First-principles data

PBEsol predicts that zirconium (Zr) [P6₃/mmc] (sheared along [1̄21̄0] on (101̄0), cell otherwise free to relax) (remark: the same calculation in r2SCAN missed its lab check) has a τ_ideal (true shear stress, first peak) of 1.92 GPa.
PBEsol gives zirconium carbide (ZrC) [Fm3̄m] (sheared along [11̄0] on (110), cell otherwise free to relax) (remark: the same calculation in r2SCAN missed its lab check; in r2SCAN an instability sets in before the peak) a τ_ideal (true shear stress, first peak) of 31.8 GPa.
r²SCAN gives molybdenum phosphide (MoP) [P6̄m2] (WC prototype, fully relaxed shear in the (0001)[11̄00] slip system) (remark: this method missed its lab check) a τ_ideal (true shear stress, first peak) of 21.7 GPa and a ratio of ideal shear strength to shear modulus of 0.124.
HSE06 on r2SCAN geometries gives ZnSe [F-43m] (in shear on (111) along [1-10], other stresses relaxed) (remark: the same calculation in r2SCAN missed its lab check) a theoretical shear strength estimated at the r2SCAN peak-stress strain of 5.16 GPa.